First-principles data

We ran r2SCAN on a neutral missing O atom (v_{O}) (site 1 of 2) in orthorhombic cadmium oxide (space group Pmmn) (24 atoms per supercell) and found that its mean radial displacement of the defect's first coordination shell (positive outward) is -0.192 Å and its maximum atomic displacement in the host lattice is 0.224 Å.
We ran optB86b-vdW on the (11-20) facet of rhombohedral Al2 As5 B1 Ga2 (space group R3m) (7.8 Å thick) and found that its EA is 4.30 eV.